Simulation summary

non-crystalline In–Ga–Zn oxide with [In]:[Ga]:[Zn] = 1:2:1, Zn atom (bonded to 4 O; to 5 O without the defect; 2.51 Å from the defect) at an O vacancy with one H 3.9 Å away (charge -1; as H on metal; the missing O was bonded to 1 In, 2 Ga and 1 Zn; the metals nearest to the vacant site are Ga at 1.8 Å, In at 2.0 Å, In at 2.2 Å, Zn at 2.5 Å and In at 3.2 Å) by HSE06 on r2SCAN geometries (remark: such values missed their lab check; a learned potential made the glass; the structure isn't a minimum in HSE06; metals trap two of the electrons, and in HSE06 such forms are almost never as stable as charge +1) → ⁶⁷Zn quadrupolar coupling constant C_Q 21.0 MHz
amorphous gallium zinc oxide with an atomic Ga:Zn ratio of 1:1, O atom (bonded to 1 Ga and 3 Zn; 3.48 Å from the defect) at interstitial H (charge +1; as a hydroxyl; nearest metals Zn at 2.3 Å, Zn at 2.3 Å, Ga at 2.4 Å, Zn at 2.5 Å and Ga at 3.0 Å) by LAK on r2SCAN geometries (remark: such values missed their lab check; a learned potential made the glass) → NQCC C_Q for ¹⁷O 2.72 MHz
theta-aluminum(III) oxide, pair made of a Ga substitutional on Al and a vacancy on the Al sublattice (GaAl–VAl), charge -2, spin 1/2, on the Al site with 4 O at a mean 1.77 Å and the Al site with 4 O at a mean 1.77 Å, about C1 symmetry, nucleus: Al with 6 O at 1.85 to 2.02 Å, 1.9 Å from the atom with the most spin by hybrid DFT (HSE06) (remark: the isotropic part lacks core polarization) → aluminum-27 A-tensor principal value closest to zero -21.4 MHz, intermediate-magnitude principal value of the ²⁷Al hyperfine tensor -24.8 MHz, principal ²⁷Al hyperfine coupling of largest magnitude -25.0 MHz
reaction AlH(CH3)2* → Al(CH3)2* + H* on Al-terminated γ-TiAl(110) precovered with 17.5 F per nm², periodic surface cell of 1.37 square nanometres by harmonic transition-state theory on optB88-vdW//rev-vdW-DF2 (remark: the same calculation in rev-vdW-DF2 missed its lab check on clean surfaces' barriers; the layer has a lower arrangement that the search missed; the barrier may be too high, as the path starts above the reactants' lowest state; the surface itself rearranges; the layer rearranges into a higher form than its reference, and a lower one may exist; the search may have missed a lower arrangement of the layer; may include a further rebuilding of the surface; any barrier to entering the layer is left out) → log10(sr) at 300 °C, with sr the reactive sticking coefficient without blocking by the layer -3.2
(101) face of α-cristobalite (SiO₂) bearing 4.9 single silanols (≡Si–OH) per square nanometre, reaction O-AlCl2* + H2 → O-AlHCl* + HCl (co-reactant's ligand exchange; following O-H* + AlCl3 → O-AlCl2* + HCl; the grafted Al is bonded to one O and one OH of the surface), computational cell spanning 1.63 nm^2 by r2SCAN+rVV10 (remark: this method missed its lab check on barriers) → forward barrier from the adsorbed state 1.82 eV, TS energy relative to isolated reactants 1.73 eV, back-reaction barrier from the surface-bound products 0.44 eV
near-interfacial V_O defect containing 2 added H atoms, a-Al₂O₃ on a-InGa₃Zn₂O₈, 0.7 Å deep in a-Al₂O₃, measured from interface 1 by HISS (remark: one site in one model; includes a wider rearrangement of the stack; an unsure charge correction; a lower structure may be missing; the passivant doesn't stay bonded at the defect; a nearby site is lower; a lower state of another sort isn't counted; not checked against measurements) → total binding energy with respect to 2 isolated H atoms (positive = stable), Fermi level at the a-InGa₃Zn₂O₈ conduction band edge 4.36 eV
a shorted capacitor of polar (Pca21) Hf0.5Zr0.5O2 (001) between Si-ended CoSi2(001) electrodes, 8 cation planes thick, ordered alloy, fluorite-type CoSi2 strained to fit the film, abrupt single-domain model, polarization counted from cubic fluorite, with 1/2 H added for each outermost cation at its top interface, polarized away from the top interface, planes counted from the interface that the polarization points away from by r2SCAN+rVV10 (remark: not checked against measurements; the electrode is strained by up to 5.1%) → out-of-plane polar cation–anion displacement δz in cation plane 2 0.29 Å, out-of-plane polar cation–anion displacement δz in cation plane 3 0.30 Å, out-of-plane polar cation–anion displacement δz in cation plane 4 0.30 Å, out-of-plane polar cation–anion displacement δz in cation plane 5 0.30 Å, out-of-plane polar cation–anion displacement δz in cation plane 6 0.30 Å, out-of-plane polar cation–anion displacement δz in cation plane 7 0.29 Å
strontium-doped tetragonal Hf₀.₅Zr₀.₅O₂ (space group P42/nmc) with Sr on 3.12% of its cation sites and compensating vacancies on 1.56% of its O sites, coherent with the (111) plane of the polar phase at -1% biaxial strain, in its own most stable orientation, one SQS supercell (Zr₁₆Hf₁₅SrO₆₃) by HSE06 on r2SCAN+rVV10 geometries (remark: the same calculation in r2SCAN+rVV10 missed its lab check; the tetragonal cell is distorted, and is tetragonal only on average) → total energy difference with respect to the Pca2_1 ferroelectric film 27.1 meV per formula unit
Ga₂O₃ in the amorphous phase, Ga atom (bonded to 4 O; 3.64 Å from the defect) at an O vacancy (charge 0; the missing O was bonded to 3 Ga; nearest metals Ga at 1.6 Å, Ga at 1.6 Å, Ga at 2.7 Å, Ga at 3.1 Å and Ga at 3.6 Å) by DFT (r2SCAN) (remark: such values missed their lab check; a learned potential made the glass) → ⁷¹Ga quadrupolar coupling constant C_Q 26.4 MHz, quadrupolar asymmetry parameter ηQ 0.43
gas-phase dissociative electron attachment e⁻ + MgCp(NCO) → MgCp + NCO⁻ by CCSD(T)//ωB97X-D3(BJ) (remark: not checked against measurements) → thermochemical reaction threshold ΔE(0 K) 1.35 eV
zincblende ZnS(110) surface with one H₂S adsorbed per surface Zn atom and 1/3 of the molecules dissociated to SH + H, band of the S-H stretch of hydrogen-bonded SH2 bonded to Zn (the lower in wavenumber of 2 such; one mode per cell) at the reacting site before the step S-H* + MoO2Cl2 → S-MoO2Cl* + HCl, slab model with a cell area of 1.2 nm² by r2SCAN+rVV10 → harmonic frequency ω 2177 cm-1, harmonic frequency of the deuterated isotopologue (D replacing H) 1565 cm-1
hexagonal boron nitride, C substitutional on B (CB), M_tot = 1 μ_B at q = 0, M_tot = 0 μ_B at q = -1 by DD-r2SCAN (remark: such values missed their lab check) → relaxation energy in charge state 0, from the equilibrium geometry of charge state -1 1.03 eV, Huang–Rhys factor S for relaxation in charge state 0 from the geometry of charge state -1 25, effective phonon frequency ħΩ for charge state 0 in the 0/-1 configuration coordinate diagram 37 meV, relaxation energy in charge state -1, from the equilibrium geometry of charge state 0 0.67 eV, Huang–Rhys factor S for relaxation in charge state -1 from the geometry of charge state 0 11, effective phonon frequency ħΩ for charge state -1 in the 0/-1 configuration coordinate diagram 55 meV
non-crystalline In–Ga–Zn oxide with [In]:[Ga]:[Zn] = 2:1:1, In atom (bonded to 4 O and 1 H; to 6 O without the defect; 1.97 Å from the defect) at an O vacancy holding two H (charge 0; as two H on metals; the missing O was bonded to 1 In, 2 Ga and 1 Zn; nearest metals Ga at 1.7 Å, Zn at 1.8 Å, In at 2.2 Å, Ga at 3.1 Å and In at 3.7 Å) by HSE06 on r2SCAN geometries (remark: such values missed their lab check, which had only other elements; a learned potential made the glass) → C_Q (e²qQ/h) of ¹¹⁵In 217 MHz
interstitial H near the nitrided SiO₂/4H-SiC(112̄0) interface, 3.7 Å from interface 1 inside 4H-SiC, 1 C + 1 Si bonds in charge state +1, 3 Si bonds in charge state -1 by TASK (remark: one site in one model; a metastable level in HSE06; the same calculation in HSE06 missed its lab check) → trap energy ET − EV for the +1/0 transition, with EV of 4H-SiC 2.26 eV, trap energy ET − EV for the 0/-1 transition, with EV of 4H-SiC 0.85 eV
the aqueous equilibrium [Ce(C4H5O6)(H2O)6]²⁺ ⇌ [Ce(C4H4O6)(H2O)6]⁺ + H⁺, ligand, in any protonation state: L-tartrate by LC-ωPBE-D3(BJ)/SMD//B3LYP-D4 with no outer waters and a literature proton hydration energy (remark: the same calculation in ωB97M-V/SMD missed its lab check; the method's mean absolute error on like measurements is 4.1 log units) → ionisation constant pKa at 25 °C 2.0
hydroxylated MgO(111) surface (13.1 bridging OH per nm²) after substitution of 3.3 OH per nm² with F, reaction OH(surface) + HF(g) → F(surface) + H2O(g), in-plane supercell area: 0.92 nm2 by r2SCAN+rVV10 (remark: not checked against measurements) → mean energy of reaction for building up this coverage from zero -0.90 eV, mean reaction energy between 1.1 nm⁻² and this coverage -0.89 eV